Compound & Method & Remark & Result \\
\hline
IrPt on amorphous Al2O3 & r2SCAN with HSE06 band edges & a learned potential made the glass; doubtful & EF − Ev at the interface 3.11 eV \\
a-Al2O3/Sr interface & r2SCAN with HSE06 band edges & a learned potential made the glass; doubtful & EF − Ev at the interface 5.03 eV \\
a-SiO2/Ba3Sn interface & r2SCAN with HSE06 band edges & a learned potential made the glass; doubtful & EF − Ev at the interface 6.56 eV \\
a-SiO2/W3Mg interface & r2SCAN with HSE06 band edges & a learned potential made the glass; doubtful & EF − Ev at the interface 5.86 eV \\
a-Al0.6La0.4O1.5 in contact with 4H-SiC & r2SCAN with hybrid band edges & a learned potential made the glass & valence-band offset ΔEv (barrier for holes from 4H-SiC into Al0.6La0.4O1.5) 2.18 eV \\
a-HfSiO4/AuPt interface & r2SCAN with HSE06 band edges & a learned potential made the glass; doubtful & EF − Ev at the interface 3.44 eV \\
amorphous AlBN2 on GaN & r2SCAN with hybrid band edges & a learned potential made the glass & valence-band offset ΔEv (barrier for holes from GaN into AlBN2) -0.473 eV \\
a-LaO1.09N0.27 in contact with GaN & r2SCAN with hybrid band edges & a learned potential made the glass & valence-band offset ΔEv (barrier for holes from GaN into LaO1.09N0.27) -0.727 eV \\
I41md NbAs(001) on Fm-3m PbS(100) & r2SCAN+rVV10 with HSE06 band edges & this method failed a lab check: a barrier's change between two metals on one substrate & EF − Ev at the interface 0.0227 eV \\
a-HfSiO4/BaSi interface & r2SCAN with HSE06 band edges & a learned potential made the glass; doubtful & EF − Ev at the interface 5.14 eV \\
a-HfO2/LaRu interface & r2SCAN with HSE06 band edges & a learned potential made the glass; doubtful & EF − Ev at the interface 4.59 eV \\
a-GeSiO4 in contact with GaN & r2SCAN with hybrid band edges & a learned potential made the glass & valence-band offset ΔEv (barrier for holes from GaN into GeSiO4) 2.99 eV \\
film of Pt (110) on orthorhombic CsPbBr3 (010) & r2SCAN+rVV10 with HSE06 band edges & this method failed a lab check: a barrier's change between two metals on one substrate & EF − Ev at the interface 0.600 eV \\
a-La0.6Si0.4O1.24N0.31 in contact with 4H-SiC & r2SCAN with hybrid band edges & a learned potential made the glass & valence-band offset ΔEv (barrier for holes from 4H-SiC into La0.6Si0.4O1.24N0.31) 0.988 eV \\
a-HfSiO4/CaSi interface & r2SCAN with HSE06 band edges & a learned potential made the glass; doubtful & EF − Ev at the interface 5.11 eV \\
a-HfO2/Ba3Be interface & r2SCAN with HSE06 band edges & a learned potential made the glass; doubtful & EF − Ev at the interface 4.55 eV \\
a-Al2O3/Pt3Hf interface & r2SCAN with HSE06 band edges & a learned potential made the glass; doubtful & EF − Ev at the interface 3.48 eV \\
a-ZrO2/AgTa interface & r2SCAN with HSE06 band edges & a learned potential made the glass; doubtful & EF − Ev at the interface 4.04 eV \\
a-ZrO2/Sr3Ir interface & r2SCAN with HSE06 band edges & a learned potential made the glass; doubtful & EF − Ev at the interface 4.39 eV \\
amorphous Al0.6P0.4O1.9 on GaN & r2SCAN with hybrid band edges & a learned potential made the glass & valence-band offset ΔEv (barrier for holes from GaN into Al0.6P0.4O1.9) 1.64 eV \\
a-Al2O3/Pt3Ti interface & r2SCAN with HSE06 band edges & a learned potential made the glass; doubtful & EF − Ev at the interface 3.49 eV \\
a-P2Ti2O9 in contact with 4H-SiC & r2SCAN with hybrid band edges & a learned potential made the glass & valence-band offset ΔEv (barrier for holes from 4H-SiC into P2Ti2O9) 1.90 eV \\
amorphous Si0.5Y0.5O1.07N0.46 on 4H-SiC & r2SCAN with hybrid band edges & a learned potential made the glass & valence-band offset ΔEv (barrier for holes from 4H-SiC into Si0.5Y0.5O1.07N0.46) 0.651 eV \\
a-Al2O3/TaSi3 interface & r2SCAN with HSE06 band edges & a learned potential made the glass; doubtful & EF − Ev at the interface 4.22 eV \\